Simulation summary

CoNi₂Cu (110) [No. 123] (7.0 Å thin film) was studied in PET-OMat-S (machine-learned potential), where its surface energy σ equals 2.29 J/m2.

Within MACE-MPA-0 (machine-learned potential), Ti₃Ge (010) [No. 63] (9.1 Å thin film) is found to have a surface energy σ of 1.63 J/m2.